Compound, Symmetry, Case, Method, Cleavage energy Ecl [J m⁻²]
rhombohedral BiSbSeTe2, R3m, "2D sheet, 2L", PET-OMat-S+D3(BJ) (machine-learned potential), 0.40
orthorhombic NbMoSe4, Pmmn, "2D sheet, 1-layer-thick film", PBE+D3(BJ), 0.60
monoclinic Hf2SSe3, Pm, "2D sheet, 2L", r2SCAN+D3(BJ), 0.34
3R-niobium diselenide, -, "2D sheet, 1-layer-thick film", DFT (LDA), 0.31
rhombohedral ZnIn2S4, R3m, "sheet, 1 layer", DFT (LDA), 0.60
trigonal MoSTe, P-3m1, "2D sheet, 1-layer-thick film", DFT (LDA), 0.22
HfTaTe4, P2/m, "sheet, 4 layers", r2SCAN+D3(BJ), 0.41
Sn2S3Se, Pm, "sheet, 1 layer", PET-OMat-S+D3(BJ) (machine-learned potential), 0.32
trigonal magnesium aluminum hydride, P-3m1, "2D sheet, 3L", DFT (LDA), 0.47
rhombohedral ReAg2Cl6, R-3, "2D sheet, 1-layer-thick film", rev-vdW-DF2, 0.25
orthorhombic indium oxychloride, Pmmn, "2D sheet, 1-layer-thick film", PBE+D3(BJ), 0.21
3R-MoTe2, R3m, "sheet, 1 layer", rVV10, 0.44